{"formula": "trigonal TiMo2VS8", "sg": "P3m1", "case": "S-site Se (site 2 of 8), 1 in 24", "xc": "PBEsol+DMFT", "largest lasting moment of a d shell in the paramagnet [μB]": 0.508, "largest instantaneous moment of a d shell [μB]": 1.815}
{"formula": "K2MnH6", "sg": "Fm-3m", "case": "(110) surface, 5.7 Å film", "xc": "LDA", "remark": "doubtful: it includes the strain energy of another functional's geometry", "surface energy [J/m²]": 0.25}
{"formula": "hexagonal Y2Zn6Ge3", "sg": "P-62m", "xc": "r2SCAN", "formation energy [eV per atom]": -0.44}
{"formula": "Mg5AgSn4", "sg": "P4/mmm", "case": "(110) surface, 9.4 Å film", "xc": "PBEsol", "work function [eV]": 3.85}